{"compound": "Ge4Se3S", "space_group": "P-1", "system": "W on Ge's site, an ordered alloy, on the 2i site with 1 S + 2 Se neighbours at a mean 2.53 Å", "method": "DD-RSH-CAM", "distance from the W atom to its nearest neighbour, S (charge +1) [Å]": 2.42, "displacement of the W atom from the lattice site (charge +1) [Å]": 0.79, "distance from the W atom to its nearest neighbour, S (charge 0) [Å]": 2.44, "displacement of the W atom from the lattice site (charge 0) [Å]": 0.84, "distance from the W atom to its nearest neighbour, S (charge -1) [Å]": 2.45, "displacement of the W atom from the lattice site (charge -1) [Å]": 0.88}
{"compound": "conversion of surface-bound HCOOH to surface-bound COOH and one H adatom on Ir(111) with acac preadsorbed at an areal density of 3.1 nm⁻²", "system": "1.61 nm² cell, acac: acetylacetonate", "method": "r2SCAN+rVV10//rev-vdW-DF2", "remark": "the same calculation in rev-vdW-DF2 missed its lab check on clean surfaces' barriers; the layer has a lower arrangement that the search missed; counts from the reactant's rearranged layer; the top may be too high, as its layer is in a higher form than the reactant's; the search may have missed a lower arrangement of the layer; it binds differently on the clean surface; the clean surface's cell may differ in width", "energy of the transition state less that on the clean surface, both relative to the gas [eV]": 0.00}
{"compound": "Ru(0001)-p(2×2)-O (θ = 1/4, hcp sites)", "system": "C atom (in a molecule with no bond to the surface; bonded to 2 H, O and C) of intact adsorbed SiMe3(OEt), surface concentration Γ = 0.99 nm⁻²", "method": "RPBE ΔSCF on r2SCAN+rVV10 geometries", "remark": "its lab check passed, but had no case like this", "core-level C 1s binding energy (from the Fermi level, calibrated to one measured line) [eV]": 286.29}
{"compound": "HZO", "space_group": "Pc, no. 7", "system": "F–Si defect pair (F_O–Si_Hf), polar orthorhombic phase, Hf and Zr in alternate (001) planes, charge 0, spin 1/2, on the O site with 2 Hf and 1 Zr at a mean 2.11 Å, about C1 symmetry, nucleus: Si with 3 O at 1.68 to 1.72 Å, part of the defect and with the most spin", "method": "DD-PBE0 on HSE06 geometries", "remark": "this charge is never the stable one", "net spin on the atom (in its Voronoi cell) [electrons]": 0.592}
{"compound": "Si dangling-bond defect of the N_2O≡Si type near the interface of Si2N2O on Si(001)", "system": "3.5 Å into the amorphous Si2N2O from interface 1, total charge 0, reaction: Si• + HF → Si-F + H", "method": "r2SCAN+rVV10", "remark": "one path at one site in one model; an end point may not be fully relaxed; not checked against measurements", "reaction energy from separated reactants to separated products [eV]": -0.83}
{"compound": "clean GaAs(111)A-2×2", "system": "reaction GaCl3(g) → GaCl2* + Cl* (dissociative adsorption; GaCl2 goes to the As atom and Cl to the Ga atom) at two bonded surface atoms (bare Ga and bare As), 1.66 nm² cell", "method": "r2SCAN+rVV10", "Ga-As distance at the transition state (a bond that the reaction forms) [Å]": 2.40, "Cl-Ga distance at the transition state (a bond that the reaction forms) [Å]": 2.32, "Ga-Cl distance at the transition state (a bond that the reaction breaks) [Å]": 2.68, "lower bound on the transition state's imaginary frequency [cm-1]": 71}
{"compound": "non-crystalline In-Zn oxide of metal composition In:Zn = 1:3", "system": "In atom (bonded to 6 O; to 5 O without the defect; 3.62 Å from the defect) at an O vacancy holding two H (charge +2; as one H on metal and a hydroxyl; the missing O was bonded to 3 In and 1 Zn; nearest metals Zn at 1.7 Å, In at 2.0 Å, In at 2.6 Å, In at 3.0 Å and In at 3.6 Å)", "method": "LAK on r2SCAN geometries", "remark": "such values missed their lab check, which had only other elements; a learned potential made the glass", "quadrupole coupling C_Q of ¹¹⁵In [MHz]": -208}
{"compound": "aqueous-phase Si–Br cleavage through HF attack on a Si(SiH3)3–Br cluster representing silicon after halogen etching", "system": "extra explicit waters: 6, etchant: 1 M, mechanism: associative", "method": "PBE0-D3(BJ)/SMD//B3LYP-D4", "remark": "this method missed its lab check; the change with temperature is unreliable; rough, as its top isn't a saddle", "log10 of the Eyring rate per bond in s⁻¹ (80 °C, 1 mol/L of etchant)": 5.9}
{"compound": "P substituting for Si at the coincidence interface of C54 TiSi2(001) with Ta-terminated WC-type TaN(0001)", "system": "solute coverage of one atom per 1.38 nm², surface unit cells matched 7:19, relative rotation 4.2°, -1.2% and -1.8% strain on TaN, a < b < c setting", "method": "DFT (PBEsol)", "remark": "the same calculation in r2SCAN missed its lab check; an idealized interface, with no sites tried inside the TaN; the conductor would break within itself first", "Rice-Wang change in the work of separation per solute atom (negative if embrittling) (solute on the TaN fracture surface) [eV]": -0.33}
{"compound": "Ni(CH2CHCH2)Cp adsorbed on Al-terminated Ni2Al3(10-11)", "method": "RPBE//rev-vdW-DF2", "remark": "the same calculation in rev-vdW-DF2 missed its lab check", "formation energy (against Ni(CH2CHCH2)Cp(g)) [eV]": -0.37, "formation energy (against Ni(s), CH4(g) and H2(g)) [eV]": 10.26}
{"compound": "Ta-doped HfS2 (P3̅m1), 11.1% Ta_Hf, 1.7×10²¹ cm⁻³", "system": "bulk layered structure, periodically repeated neutral impurities, r2SCAN+rVV10 lattice of the pure host, spin-orbit coupling not included", "method": "r2SCAN on r2SCAN+rVV10 geometries", "remark": "not checked against measurements", "Fermi level above the conduction band edge (undoped host with as many electrons in jellium) [eV]": 0.185}
{"compound": "2H-WSe2 (space group P63/mmc) with Zr replacing 4.17% of the W atoms (6.7×10²⁰ cm⁻³)", "system": "bulk layered structure, periodically repeated neutral impurities, r2SCAN+rVV10 lattice of the pure host, spin-orbit coupling not included", "method": "HSE06 on r2SCAN+rVV10 geometries", "remark": "not checked against measurements", "calculated band gap of the undoped host [eV]": 1.497}
{"compound": "layered hexagonal (held flat) ZnO with Hf on 4.17% of the cation sites and compensating vacancies on 4.17% of the cation sites", "system": "stress-free, one quasi-random Zn44Hf2O48 cell", "method": "r2SCAN+rVV10", "remark": "not checked against measurements", "energy relative to the wurtzite phase [meV per formula unit]": 71.1}
{"compound": "amorphous 2:3:1 indium-gallium-zinc oxide", "system": "O atom (bonded to 3 In and 1 Ga at 1.98 to 2.28 Å), pristine structure from quench run 8", "method": "DFT (r2SCAN)", "remark": "such values missed their lab check; a learned potential made the glass", "quadrupole coupling C_Q of ¹⁷O [MHz]": -2.58, "field-gradient asymmetry η": 0.78}
{"compound": "amorphous In-Ga-Zn oxide (In:Ga:Zn = 1:4:1)", "system": "O atom (bonded to 2 Ga and 1 Zn; 3.44 Å from the defect) at an O vacancy (charge +2; the missing O was bonded to 3 Ga; nearest metals Ga at 1.6 Å, Ga at 2.3 Å, Ga at 3.0 Å, Ga at 3.2 Å and Ga at 3.3 Å)", "method": "DFT (r2SCAN)", "remark": "such values missed their lab check; a learned potential made the glass; includes a lasting rearrangement of the glass", "quadrupole coupling C_Q of ¹⁷O [MHz]": 6.16, "field-gradient asymmetry η": 0.23}
{"compound": "NMe3 adsorbed on bare monoclinic HfO2(-111)", "system": "intact molecule, surface coverage 0.76 nm^-2", "method": "r2SCAN+rVV10", "shortest bond from adsorbate N to surface Hf [Å]": 2.50, "largest change in C-N bond length on adsorption [Å]": 0.030}
{"compound": "excess carbon atom in a-Ta50Si20N30", "system": "in one cell, at the highest saddle of the easiest endless path, with nearby atoms Si 1.91, Ta 2.11, Ta 2.15, Ta 2.33, Ta 2.53 Å away, without zero-point energy", "method": "PBEsol on rescaled r2SCAN geometries", "remark": "not checked against measurements; a cell of the glass isn't fully settled; the settled glass's own saddles weren't calculated, which makes the barrier unsure; for H in metallic glasses such barriers are mostly above the measured ones; a learned potential made the glass", "activation energy of permeation (per atom, from diamond) [eV]": 2.19}
{"compound": "Cu(111)/Si-terminated 3C-SiC(111) coincidence interface containing Au", "system": "one impurity atom per 0.72 nm², near-coincidence match of 13:9 surface cells, in-plane rotation 13.9°, misfit accommodated by straining SiC -1.4% and -1.4%", "method": "DFT (r2SCAN)", "remark": "not checked against measurements; an idealized interface, with no sites tried inside the SiC", "segregation energy from a substitutional site in bulk Cu (negative if bound) (most stable site) [eV]": -0.40}
{"compound": "amorphous 1:3:2 indium-gallium-zinc oxide", "system": "Zn atom (bonded to 5 O; to 4 O without the defect; 2.46 Å from the defect) at interstitial H (charge +1; as a hydroxyl; nearest metals Ga at 2.3 Å, Ga at 2.4 Å, Zn at 2.5 Å, Zn at 2.9 Å and Ga at 3.1 Å)", "method": "DFT (r2SCAN)", "remark": "not checked against measurements; a learned potential made the glass; includes a lasting rearrangement of the glass; without the cell's charged background, about 0.2 eV higher per unit of positive charge; with the core hole its sign may differ", "initial-state Zn 1s binding-energy shift (relative to its element's mean in the defect-free film) [eV]": -0.40, "initial-state Zn 1s binding-energy shift (relative to the same atom without the defect) [eV]": 0.07}
{"compound": "the aqueous cleavage of the Si-O bond of Si(OSiH3)3-OH (a cluster model of SiO2) by water (helped by H2SO4)", "system": "3 further explicit waters, etchant at 1 mol/L, its parts already together, associative path", "method": "LC-ωPBE-D3(BJ)/SMD//B3LYP-D4", "remark": "this method missed its lab check; the change with temperature is unreliable", "log10 of the Eyring rate per bond in s⁻¹ (80 °C, 1 mol/L of preassociated etchant)": 0.5, "log10 of the Eyring rate per bond in s⁻¹ (160 °C, 1 mol/L of preassociated etchant)": 1.0}
{"compound": "copper", "space_group": "Fm-3m, no. 225", "system": "Al-W complex formed by replacing two Cu atoms with one Al and one W, 108-site supercell, pair separation 3.55 Å, lattice-site separation 3.57 Å, 4 common host neighbors", "method": "DFT (r2SCAN)", "remark": "this method missed its lab check on indium's pairs in Cu and Ag; may not be converged with the k-mesh", "binding energy (positive if they attract) [eV]": 0.042}
{"compound": "corundum (aluminum oxide)", "system": "Pt substituting for Al (Pt_Al), charge 0, spin 1/2, about C1 symmetry, nucleus: O with 3 Al at 1.86 to 2.04 Å and 1 Pt at 2.03 Å, 2.03 Å from the atom with the most spin", "method": "hybrid DFT (HSE06)", "principal ¹⁷O hyperfine value (smallest in size) [MHz]": -12.6, "principal ¹⁷O hyperfine value (middle in size) [MHz]": -12.6, "principal ¹⁷O hyperfine value (largest in size) [MHz]": -24.6, "core-polarization part of the isotropic ¹⁷O hyperfine coupling [MHz]": 2.45}
{"compound": "cobalt disilicide", "space_group": "Fm-3m, no. 225", "system": "H at a vacancy trap on the Co sublattice, nearest neighbors of H: 2 Si", "method": "r2SCAN+rVV10 on rescaled r2SCAN geometries", "remark": "not checked against measurements", "binding energy of interstitial H to the vacancy (positive if they attract, without zero-point energy) [eV]": 0.39, "binding energy of interstitial H to the vacancy (positive if they attract, with zero-point energy from r2SCAN) [eV]": 0.44}
{"compound": "(001) surface of anatase TiO2, initially bare, after O→S exchange of 3.1 per square nanometre", "system": "surface unit cell of 1.28 nm²", "method": "r2SCAN+rVV10", "remark": "the starting surface has a lower form", "mean Bader charge (added S bonded to 2 Ti) [e]": -0.95, "mean S-Ti bond length (added S bonded to 2 Ti) [Å]": 2.365}